DFT results

When the reaction Mo((CH3)3CN)2Cl2* → Mo((CH3)3CN)Cl2* + (CH3)3CN* on Mo(110) precovered with 3.4 C2H5 per nm² (lateral cell area: 1.75 nm²) is calculated with r²SCAN+rVV10//rev-vdW-DF2 (remark: the same calculation in rev-vdW-DF2 missed its lab check on clean surfaces' barriers), the TS energy vs. gas-phase reactant is -3.86 eV and the transition-state destabilisation relative to the clean surface, both energies referenced to the gas (positive = less stable) is 1.80 eV.
When the decomposition of *(CH₃)₂NNH₂ to *N(CH₃)₂ and *NH₂ on CH₂CHCH₂-modified Rh(111) (CH₂CHCH₂ coverage 3.0 nm⁻²) (lateral cell area: 1.01 nm²) is calculated with optB88-vdW//rev-vdW-DF2 (remark: the same calculation in rev-vdW-DF2 missed its lab check on clean surfaces' barriers; any barrier to entering the layer is left out), the TS energy vs. gas-phase reactant is -0.57 eV.